{"compound": "SiSn", "space_group": "P3m1", "system": "+1.5% biaxial strain in the (0001) plane", "method": "PBE", "electronic density of states near the Fermi level (within about 0.2 eV) [states/eV per atom]": 0.149, "total energy per atom referenced to zero strain [meV atom⁻¹]": 3.577, "mean biaxial stress (tension positive) [GPa]": 1.395}